Simulation summary

Q: What does r2SCAN+rVV10 give for the (101) face of BeCdSn₂As₄ [I4̄2m, tetragonal] (terminated by a half layer of As, with Sn beneath and, on the other side, terminated by a half layer of As, with Cd beneath)?
A: The average surface formation energy is 0.97 J m-2 and the mean direction-averaged surface stress (tensile positive) is 1.3 N/m.

Q: What does r2SCAN meta-GGA give for the (100) surface of La14MgIn [P4/mmm] (ending in La2.5Mg0.5 (out of La3Mg) over 4 La and, on the other side, ending in La0.5Mg0.5 (out of La3Mg) over 4 La)?
A: The average surface formation energy is 0.82 J m-2 and the mean direction-averaged surface stress (tensile positive) is 0.7 N/m.

Task: estimate the r2SCAN meta-GGA result for the (101̄0) face of phase II CsNO₃ (O-terminated, with O and O beneath).
Answer: average surface formation energy 0.17 J m-2, occupied surface-state energy referenced to the valence band top 0.48 eV and mean direction-averaged surface stress (tensile positive) 0.1 N/m

Task: estimate the r2SCAN meta-GGA result for the (011) face of SrAuZn₂Al [Imm2, orthorhombic] (terminated by a half layer of Sr, with Al beneath and, on the other side, terminated by a half layer of Sr, with Zn beneath).
Answer: average surface formation energy 1.05 J m-2 and mean direction-averaged surface stress (tensile positive) 0.2 N/m

Q: What does r2SCAN meta-GGA give for the (112̄0) face of CaNi₁₂B₆ [R3̄m, rhombohedral] (terminated by 3 Ni, with 2 Ni beneath and, on the other side, CaNi₂B₂-terminated, with 3 Ni beneath)?
A: The average surface formation energy is 2.34 J m-2 and the mean direction-averaged surface stress (tensile positive) is 1.9 N/m.

Q: What does r2SCAN+rVV10 give for the (112) face of AgTe₂Se [I4mm, tetragonal] (AgTe-terminated, with TeSe beneath and, on the other side, TeSe-terminated, with AgTe beneath)?
A: The average surface formation energy is 0.46 J m-2 and the mean direction-averaged surface stress (tensile positive) is -0.1 N/m.

Q: What does r2SCAN meta-GGA give for the (110) surface of LaRh3B [Pm-3m] (ending in 2 Rh over LaRhB and, on the other side, ending in LaRhB over 2 Rh)?
A: The average surface formation energy is 1.92 J m-2 and the mean direction-averaged surface stress (tensile positive) is 1.4 N/m.

Q: What does r2SCAN meta-GGA give for the (101̄1) face of D8₈ Mn₅Si₃ (terminated by 2 Mn, with MnSi beneath and, on the other side, MnSi-terminated, with MnSi and MnSi beneath)?
A: The average surface formation energy is 1.90 J m-2 and the mean direction-averaged surface stress (tensile positive) is 1.5 N/m.

Q: What does r2SCAN meta-GGA give for the (100) surface of La4NiSn8 [Pmm2] (ending in half a plane of La2Sn4 over La2NiSn4)?
A: The average surface formation energy is 0.89 J m-2 and the mean direction-averaged surface stress (tensile positive) is 0.9 N/m.

Task: estimate the r2SCAN meta-GGA result for the (110) face of skutterudite IrP₃ [Im3̄, cubic] (terminated by 2 P, with Ir₂P₂ beneath and, on the other side, P-terminated, with 2 P beneath).
Answer: average surface formation energy 1.80 J m-2 and mean direction-averaged surface stress (tensile positive) -0.3 N/m

Task: estimate the r2SCAN meta-GGA result for the (101̄0) face of Ho₃Mn₃Ga₂Si [P6̄2m, hexagonal] (terminated by a half layer of Ho, with Ho, Ga and Mn beneath and, on the other side, terminated by a half layer of Ho, with Ga and Mn beneath).
Answer: average surface formation energy 1.67 J m-2 and mean direction-averaged surface stress (tensile positive) 1.2 N/m

Q: What does r2SCAN meta-GGA give for the (0001) face of Ca₂ZrSnO₆ [R3, rhombohedral] (terminated by a half layer of Sn, with 3 O beneath and, on the other side, terminated by a half layer of Sn, with Ca beneath)?
A: The average surface formation energy is 2.01 J m-2 and the mean direction-averaged surface stress (tensile positive) is -0.9 N/m.

Task: estimate the r2SCAN meta-GGA result for the (001) face of ScNi₂Si₂ [I4/mmm, tetragonal] (Sc-terminated, with Si beneath and, on the other side, Si-terminated, with 2 Ni beneath).
Answer: average surface formation energy 1.93 J m-2 and mean direction-averaged surface stress (tensile positive) 0.1 N/m

Task: estimate the r2SCAN meta-GGA result for the (101) surface of BaIrGe3 [I4mm] (ending in half a plane of Ba over Ge and Ir and, on the other side, ending in half a plane of Ba over Ge and Ge).
Answer: average surface formation energy 0.94 J m-2 and mean direction-averaged surface stress (tensile positive) 1.6 N/m

Task: estimate the r2SCAN meta-GGA result for the (100) surface of Sc3Zr2Co2 [C2/m] (ending in Sc over Sc and Zr and, on the other side, ending in Sc over Zr).
Answer: average surface formation energy 1.38 J m-2 and mean direction-averaged surface stress (tensile positive) 0.9 N/m

Task: estimate the r2SCAN+rVV10 result for the (213̄0) face of Cs₂Mo₃As₃ [P6̄m2, hexagonal] (terminated by CsAs (out of CsAs₂), with CsAs (out of CsMoAs), CsMo, Mo (out of MoAs) and As beneath and, on the other side, As-terminated, with As (out of MoAs), Mo, Mo (out of CsMoAs), Cs, As (out of CsAs₂) and Mo beneath).
Answer: average surface formation energy 0.68 J m-2 and mean direction-averaged surface stress (tensile positive) 0.1 N/m

Q: What does r2SCAN meta-GGA give for the (112̄1) face of MnPdGe [P6̄2m, hexagonal] (PdGe-terminated, with Mn beneath and, on the other side, terminated by 2 Ge, with 2 Mn beneath)?
A: The average surface formation energy is 1.05 J m-2 and the mean direction-averaged surface stress (tensile positive) is 1.8 N/m.

Q: What does r2SCAN meta-GGA give for the (100) face of MnInCr₄S₈ [F4̄3m, cubic] (terminated by a half layer of In, with Cr₂S₂ beneath)?
A: The average surface formation energy is 0.65 J m-2 and the mean direction-averaged surface stress (tensile positive) is 1.6 N/m.

Q: What does r2SCAN meta-GGA give for the (112̄1) face of HP-LaPtSn (PtSn-terminated, with La beneath and, on the other side, terminated by 2 Pt, with 2 La beneath)?
A: The average surface formation energy is 0.95 J m-2 and the mean direction-averaged surface stress (tensile positive) is 1.6 N/m.

Task: estimate the r2SCAN meta-GGA result for the (100) face of ZnSc₂S₄ thiospinel (terminated by a half layer of Zn, with Sc₂S₄ beneath).
Answer: average surface formation energy 0.66 J m-2, occupied surface-state energy referenced to the valence band top 0.31 eV and mean direction-averaged surface stress (tensile positive) -0.1 N/m

Task: estimate the r2SCAN meta-GGA result for the (110) surface of Bi3TiO7 [C2221] (ending in O over O and 2 O and, on the other side, ending in O over O and O).
Answer: average surface formation energy 0.41 J m-2 and mean direction-averaged surface stress (tensile positive) 1.4 N/m

Task: estimate the r2SCAN meta-GGA result for the (101) face of ScMg₂Rh [I4/mmm, tetragonal] (Sc-terminated, with Rh beneath and, on the other side, Mg-terminated, with Sc beneath).
Answer: average surface formation energy 1.34 J m-2 and mean direction-averaged surface stress (tensile positive) 0.7 N/m

Task: estimate the r2SCAN meta-GGA result for the (112) face of La₂CuAl₇ [P4mm, tetragonal] (terminated by a half layer of Al, with CuAl beneath and, on the other side, terminated by a half layer of Al, with Al and La₂Al₄ beneath).
Answer: average surface formation energy 1.11 J m-2 and mean direction-averaged surface stress (tensile positive) 1.2 N/m

Task: estimate the r2SCAN meta-GGA result for the (211) face of La₂C₃ [I4̄3d, cubic] (La-terminated, with C and C beneath and, on the other side, La-terminated, with La and C beneath).
Answer: average surface formation energy 0.89 J m-2 and mean direction-averaged surface stress (tensile positive) 0.7 N/m

Task: estimate the r2SCAN+rVV10 result for the (40-1) surface of Si2SeS3 [Cm] (ending in S over S and, on the other side, ending in S over Se).
Answer: average surface formation energy 0.13 J m-2 and mean direction-averaged surface stress (tensile positive) 0.0 N/m

Q: What does r2SCAN meta-GGA give for the (0001) face of Sc₅Sn₃Si [P6₃/mcm, hexagonal] (Sc₃Sn₃-terminated, with Sc₂Si beneath and, on the other side, Sc₂Si-terminated, with Sc₃Sn₃ beneath)?
A: The average surface formation energy is 1.30 J m-2 and the mean direction-averaged surface stress (tensile positive) is 0.4 N/m.

Q: What does r2SCAN meta-GGA give for the (100) surface of IrGa3 [P42/mnm] (ending in 2 Ga over 2 Ga and Ir and, on the other side, ending in 2 Ga over Ir)?
A: The average surface formation energy is 1.02 J m-2 and the mean direction-averaged surface stress (tensile positive) is 0.8 N/m.

Q: What does r2SCAN meta-GGA give for the (100) face of Mn₃Co₂₀B₆ [Fm3̄m, cubic] (B-terminated, with 2 Mn beneath and, on the other side, terminated by 4 Co, with 4 Co and MnCo₄B₄ beneath)?
A: The average surface formation energy is 2.62 J m-2 and the mean direction-averaged surface stress (tensile positive) is 1.2 N/m.

Task: estimate the r2SCAN meta-GGA result for the (211) face of BaScO₃ [Pm3̄m, cubic] (terminated by 2 O, with BaScO beneath and, on the other side, BaScO-terminated, with 2 O beneath).
Answer: average surface formation energy 0.80 J m-2 and mean direction-averaged surface stress (tensile positive) -0.3 N/m

Task: estimate the r2SCAN+rVV10 result for the (0001) surface of ZnSnSbAs [R3m] (ending in Zn over As and, on the other side, ending in Sb over Sn).
Answer: average surface formation energy 0.36 J m-2 and mean direction-averaged surface stress (tensile positive) 0.5 N/m

Q: What does r2SCAN+U give for the (100) face of Sr₂Co(PO₄)₂ [P2₁/c, monoclinic] (SrO-terminated, with O beneath and, on the other side, O-terminated, with Sr beneath)?
A: The average surface formation energy is 0.75 J m-2, the occupied surface-state energy referenced to the valence band top is 0.19 eV, the lowest empty surface level below the bottom of the conduction band is 0.20 eV and the mean direction-averaged surface stress (tensile positive) is -0.2 N/m.

Task: estimate the r2SCAN meta-GGA result for the (102) face of Hf₂AlGe₃ [Amm2, orthorhombic] (Ge-terminated, with Al beneath and, on the other side, Ge-terminated, with Ge and Hf beneath).
Answer: average surface formation energy 1.48 J m-2 and mean direction-averaged surface stress (tensile positive) 2.0 N/m